Formula	Symmetry	System	Functional	Remark	Result
bare W(110) slab	-	reaction HfCp(NMe2)3 → C11H22HfN3* + H* (by C-H scission; HfCp(NMe2)3 = (cyclopentadienyl)tris(dimethylamido)hafnium) at a full inhibitor layer of butanal (bound by butanal → C4H7O* + ½ H2; 4.0 per nm²), slab cell with a surface area of 1.48 nm²	optB88-vdW//r2SCAN+rVV10	not checked against measurements; a product has no bond to the surface, and might desorb	energy of the adsorbed products relative to the separated reactants -0.20 eV
rhombohedral ZnInGaO4	R3m	Na_{Zn}	DD-RSH-CAM	a lower state may be missing; a further charge may be stable; this method missed its lab check	lowest stable charge state -1 e
gas-phase dissociative ionization e⁻ + ZrF4(PMe3) → ZrF4⁺ + PMe3 + 2 e⁻	-	-	B2GP-PLYP-D3(BJ)//ωB97X-D3(BJ)	not checked against measurements	thermodynamic threshold energy at 0 K 14.99 eV
non-crystalline In-Ga oxide of metal composition In:Ga = 1:1	-	O atom (bonded to 3 Ga; 3.22 Å from the defect) at an O vacancy (charge 0; the missing O was bonded to 2 In and 1 Ga; nearest metals In at 1.8 Å, In at 2.3 Å, Ga at 3.0 Å, Ga at 3.1 Å and Ga at 3.3 Å)	HSE06 on r2SCAN geometries	such values missed their lab check; a learned potential made the glass	¹⁷O quadrupole coupling constant (C_Q) 6.58 MHz
gas-phase reaction BiPh3 + HF → BiPh2F + C6H6	-	-	transition-state theory on CCSD(T)//PBE0-D3(BJ)	not checked against measurements; the barrier from the reactants' complex may be much higher	log10 of the rate per molecule in s⁻¹ at a co-reactant partial pressure of 100 Pa and 200 °C -6.9; log10 of the rate per molecule in s⁻¹ at a co-reactant partial pressure of 100 Pa and 300 °C -5.2; log10 of the rate per molecule in s⁻¹ at a co-reactant partial pressure of 100 Pa and 400 °C -4.1
AlN	P63mc	ordered substitutional alloy with Sb occupying 1/8 of the N sites, WZ structure, P3m1 Al8N7Sb cell, charge state q = 0, tension ∥ [0001], other σij = 0	RPBE	not checked against measurements; earlier instabilities weren't tested	relative change in theoretical tensile strength σth vs. the pure host -48.2 %
an isolated pair of neutral Fe and Re atoms	-	lowest electronic state found, relative to the separate atoms	scalar-relativistic r2SCAN	not checked against measurements	two-body interaction energy at 0.3 Å separation 10658.4 eV; two-body interaction energy at 0.35 Å separation 7057.1 eV; two-body interaction energy at 0.4 Å separation 4768.6 eV; two-body interaction energy at 0.45 Å separation 3320.3 eV; two-body interaction energy at 0.5 Å separation 2377.6 eV; two-body interaction energy at 0.6 Å separation 1279.5 eV
bare a-HfO2	-	tetrakis(ethylmethylamido)hafnium adsorbed, slab cell with a surface area of 1.19 nm²	r2SCAN+rVV10	crowded by its periodic images; one patch of a glass that a learned potential made; the adsorbed molecule has a nearly broken bond	nearest-neighbour distance from the molecule's N to surface Hf 2.17 Å; nearest-neighbour distance from the molecule's Hf to surface O 2.19 Å; maximum relative elongation of the molecule's Hf–N bonds on adsorption 22 %; q_Bader of the adsorbed molecule 0.12 e
gas-phase reaction GeCl2(CO) → GeCl2 + CO	-	-	CCSD(T)//PBE0-D3(BJ)	not checked against measurements; a ligand is only loosely held	ΔH_diss(298 K) of the bond 6.7 kJ/mol
ClF3 adsorbed on β-Si3N4(0001) with 6.0 NH2 and 6.0 NH per nm²	-	coverage 0.67 per nm², intact	rev-vdW-DF2//r2SCAN+rVV10	not checked against measurements; at best metastable, as a reacted form is lower in r2SCAN+rVV10	adsorption energy (negative if bound) -1.38 eV
O vacancy near the interface of nitrided SiO2 on Si(001)	-	1.2 Å into the amorphous SiO2 from interface 1, total charge 0, reaction: Si-Si + H2 → Si-H + H-Si	hybrid DFT (HSE06)	one path at one site in one model; not checked against measurements	formation energy of the initial state from the neutral site and gas-phase H2 0.07 eV; ETS − E(site⁰) − E(H2, gas) 2.43 eV; ΔEFS vs. neutral site + H2(g) 0.26 eV
cubic Al3Sc	Pm-3m	Ir_{Sc}, chemical potentials bounded by the elemental phases or spontaneous vacancy formation, competing compounds not considered	RPBE on r2SCAN geometries	not checked against measurements	solution energy of Ir under Al-rich conditions, relative to bulk Ir -0.62 eV; solution energy of Ir under Sc-rich conditions, relative to bulk Ir 1.13 eV
amorphous SiO2 with 4.1 OH per nm²	-	reaction C8H11O2Si* + H2 → C8H12O2Si + H* at a full inhibitor layer of trimethoxy(phenyl)silane (bound by SiPh(OMe)3 + H* → SiC8H11O2* + CH4O; 2.1 per nm²), 1.45 nm² cell, gas at 10 Pa	transition-state theory on HSE06-D3(BJ)//r2SCAN+rVV10	r2SCAN+rVV10 missed its lab check on layers' densities and losses; one patch of a glass that a learned potential made; the slab has a lower form	log10(net TOF / s⁻¹) at 150 °C, without competing reactions -28.4; log10(net TOF / s⁻¹) at 250 °C, without competing reactions -22.5; log10(net TOF / s⁻¹) at 350 °C, without competing reactions -18.6; log10(net TOF / s⁻¹) at 450 °C, without competing reactions -15.7
gaseous MoOClI⁻	-	doublet, anion of: chloroiodooxomolybdenum	ωB97X-D3(BJ)	-	zero-point energy correction 0.125 eV
tetragonal MoSi2	I4/mmm	C11b structure, uniaxial compression along [110], all other stress components relaxed	DFT (r2SCAN)	-	lateral strain ε_lat normal to the plane containing the load axis and [001] at 12% longitudinal compressive strain 1.5 %; lateral strain ε_lat normal to the plane containing the load axis and [001] at 14% longitudinal compressive strain 1.9 %
reactant complex of the gas-phase reaction Si(CH3)3(N(CH3)2) + Si(NH2)(OSiH3)3 → Si(CH3)3(NHSi(OSiH3)3) + HN(CH3)2	-	singlet; second reactant: a molecular model of an amino group on oxide; surface modeled: silicon oxynitride	PBE0-D3(BJ)//ωB97X-D3(BJ)	not checked against measurements	H − H(separated reactants) at 298 K -35.4 kJ/mol
hexagonal Ge	P63/mmc	C-on-Ge substitutional defect at the (0001)-plane I3 (T2) SF, net charge 0 e	PBEsol on rescaled r2SCAN geometries (VASP)	not checked against measurements	segregation energy at the site closest to the fault plane (negative = bound) 0.008 eV; minimum segregation energy among sites near the fault, negative if attractive -0.033 eV
orthorhombic ZrSi2	Cmcm	N_{i}	PBEsol + defect scattering theory	not checked against measurements; another form has nearly the same energy	direction-averaged residual resistivity per atomic percent in the dilute limit 32.5 μΩ cm per at.%
monolayer SnS in the SnS-type structure	-	with -1% strain applied biaxially, polarization flipped uniformly at constant lattice parameters	DFT (PBEsol)	not checked against measurements	energy barrier ΔE for ferroelectric switching 0.21 meV per 4-atom cell
reaction Ir(EtCp)(cod)* → Ir(EtCp)* + cod* on Si-terminated IrSi(011) (axes b < a < c)	-	cod: 1,5-cyclooctadiene	r2SCAN+rVV10//rev-vdW-DF2	the same calculation in rev-vdW-DF2 missed its lab check; the path may rise further; the barrier may be far too high, as the path may not begin at the reactant's lowest pose; only an estimate, as no saddle converged	reaction barrier measured from the adsorbed reactant 0.65 eV; apparent activation energy relative to the gas-phase reactant -1.00 eV
an adatom of Bi on free-standing monolayer 1T-ZrS2	-	-	hybrid DFT (HSE06)	a charge is only barely stable; such values missed their lab check	(-1/0) level relative to the valence band maximum 2.03 eV; (-1/0) level's depth below the conduction band minimum 0.03 eV; position of the 0/-1 defect transition level relative to E_vac -5.08 eV
Si	-	(Cl_{i}–C_{Si}) defect complex, charge -1, Cs but nearly C3v symmetry, local vibrational mode: the 3rd highest of 3, mainly a stretch of Si-Cl	DFT (r2SCAN)	-	Δω_harm (¹²C→¹³C at defect C) -0.9 cm-1; isotope shift of the harmonic wavenumber (³⁷Cl in place of ³⁵Cl at the defect's Cl) -8.2 cm-1; change in harmonic wavenumber when one silicon-28 atom 2.04 Å from the defect's chlorine is replaced by silicon-30 -6.8 cm-1
Mo(100) surface carrying 1.3 adsorbed chlorine atoms per nm², with no termination before adsorption	-	A = 0.79 nm² per surface cell	r2SCAN+rVV10	a rebuilt layer, which a real surface needn't reach; r2SCAN+rVV10's magnetism here may be an artefact; this method missed its lab check on level shifts	work function (WF) 4.35 eV; change in work function from the unmodified surface 0.20 eV
1.5×10²¹ cm⁻³ Bi-doped Si3Ge (P-4m2 host, Si-site dopant fraction 4.17%)	-	ordered alloy, periodic array of neutral dopants, site beside 2 Si and 2 Ge, at the undoped r2SCAN lattice, site symmetry mm2, no spin-orbit coupling	LAK on r2SCAN geometries	not checked against measurements; another form is close in energy, and other methods may prefer it	doping-induced valence band edge shift (aligned at the host cores) -0.032 eV; retained spectral weight at the valence band maximum (VBM) 96 %; Bi share of the VB edge 6.5 %; EC(doped) − EC(undoped) with the host cores aligned -0.071 eV; retained spectral weight at the conduction band minimum (CBM) 96 %; bismuth character of the conduction band edge 2.8 %